Calculated properties

According to hybrid DFT (HSE06), Ge on As's site in Al8SbAs7 in F-43m (an ordered alloy, on the 24g site with 4 Al neighbours at a mean 2.47 Å) has a nearest-neighbour Ge–Al distance, charge state 0 of 2.45 Å, a germanium displacement from the lattice site in the 0 charge state of 0.10 Å, a nearest-neighbour Ge–Al distance, charge state -1 of 2.42 Å and a germanium displacement from the lattice site in the -1 charge state of 0.02 Å.